Calculated properties

| compound | system | method | remark | result |
|---|---|---|---|---|
| hydroxylated α-Al2O3(0001), with 15.3 bridging OH per nm² | reaction O-H* + O-W(NtBu)2(NMe2)* → (O)2W(NtBu)2* + HNMe2 (later ligand exchange; following O-H* + W(NtBu)2(NMe2)2 → O-W(NtBu)2(NMe2)* + HNMe2; the grafted W is bonded to one O and two OH of the surface), 1.37 nm² cell | HSE06-D3(BJ)//r2SCAN+rVV10 | not checked against measurements | energy of reaction to the separated products at the best site found 0.74 eV; ΔE_rxn to the adsorbed products, prior to product desorption 0.01 eV |
| reaction HBr* → Br* + H* on Si/Ti-terminated C54-TiSi2(131) (axes a < b < c) | - | rev-vdW-DF2 | not checked against measurements | surface reaction energy ΔE, each adsorbate in its own cell -1.65 eV |
| formation of HCOO* and H* from HCOOH* on the Ir(111) slab with EtCp preadsorbed at a surface density of 1.2 nm⁻² | slab cell with a surface area of 1.61 nm² | optB88-vdW//rev-vdW-DF2 | not checked against measurements | surface reaction energy ΔE, each adsorbate in its own cell -0.60 eV |
| reaction Cu(CF2C(O)CHC(CF3)O)(hfac)* → Cu(hfac)* + CF2C(O)CHC(CF3)O* on Al/Cu-terminated η2-CuAl(001) (axes b < c < a) | hfac: hexafluoroacetylacetonate | rev-vdW-DF2 | this method puts whole depositions too far uphill | surface reaction energy ΔE, each adsorbate in its own cell -1.10 eV |
| the reaction SiH2* → SiH* + H* on Co/Si-terminated CoSi2(110) | - | rev-vdW-DF2 | not checked against measurements | surface reaction energy ΔE, each adsorbate in its own cell -0.36 eV |
| reaction Al(hfac)(CH3)2* → Al(CH3)2* + hfac* on Al/Cu-terminated θ-CuAl2(101) | hfac: hexafluoroacetylacetonate | optB88-vdW//rev-vdW-DF2 | this method puts whole depositions too far uphill; the surface itself rearranges | surface reaction energy ΔE, each adsorbate in its own cell 0.73 eV |
| SiI2OC(CH3)(CHC(CH3)(O))(ads) → acac(ads) + SiI2(ads) on NiSi(010) with Ni/Si termination (axes b < a < c) | acac: acetylacetonate | rev-vdW-DF2 | not checked against measurements | surface reaction energy ΔE, each adsorbate in its own cell -0.79 eV |
| CH3CH2I(ads) → C2H5(ads) + I(ads) on Mo(110) at a (CH3)3CN precoverage of 2.9 nm⁻² | slab cell with a surface area of 1.75 nm² | r2SCAN+rVV10//rev-vdW-DF2 | not checked against measurements | surface reaction energy ΔE, each adsorbate in its own cell -2.33 eV |
| reaction CH3C(CH2)CH2* → tmm* + H* on Al/Ru-terminated RuAl(110) | tmm: trimethylenemethane | optB88-vdW//rev-vdW-DF2 | not checked against measurements | surface reaction energy ΔE, each adsorbate in its own cell -0.08 eV |
| Ge(111) surface with H termination | reaction CH3(g) + H* → CH4(g) (abstraction by a radical) at a surface Ge atom, in-plane supercell area 1.25 nm² | HSE06-D3(BJ)//r2SCAN+rVV10 with a ωB97M-V cluster correction | not checked against measurements; its electronic state is in doubt | reaction energy from separated reactants to adsorbed products, before desorption -1.73 eV; energy of desorption of the gaseous product 0.11 eV |
| elementary step SiH2Cl2* → SiH2Cl* + Cl* on NbSi2(10-12) (Si termination) with N(CH3)2 pre-adsorbed at 3.9 per nm² | slab cell with a surface area of 1.53 nm² | RPBE//rev-vdW-DF2 | not checked against measurements; an adsorbed state may be short-lived; it may split as it lands; the surface itself rearranges | surface reaction energy ΔE, each adsorbate in its own cell 0.36 eV |
| reaction (Cp)* → cyclo[CCHCHCHCH]* + H* on Mo/Si-terminated tetragonal MoSi2(110) | - | r2SCAN+rVV10//rev-vdW-DF2 | not checked against measurements | surface reaction energy ΔE, each adsorbate in its own cell -0.01 eV |
| reaction SiCl3OC(CH3)(CHC(CH3)(O))* → acac* + SiCl3* on Sc/Si-terminated ScSi(010) (axes c < a < b) | acac: acetylacetonate | rev-vdW-DF2 | not checked against measurements; a lower, chelated state may have been missed | surface reaction energy ΔE, each adsorbate in its own cell -1.69 eV |
| the reaction SiF2(CH3)2* → SiF(CH3)2* + F* on Pt(111) | - | r2SCAN+rVV10//rev-vdW-DF2 | not checked against measurements | surface reaction energy ΔE, each adsorbate in its own cell 1.00 eV |
| the reaction CHCHCCHO* + O* → CHCHCCO* + OH* on Rh(100) | - | rev-vdW-DF2 | not checked against measurements | surface reaction energy ΔE, each adsorbate in its own cell 0.15 eV |
| compacted amorphous SiO2 | reaction Si-O + HCl → Si-Cl + H-O of one molecule with one Si-O bond, minimum encountered when sampling such bonds | rev-vdW-DF2 on r2SCAN+rVV10 geometries | the same calculation in r2SCAN+rVV10 missed its lab check on reaction energies; the glass is a bond-switching model | energy change on reaction, starting from the free gas and the gas-free glass (negative when favoured) -0.04 eV |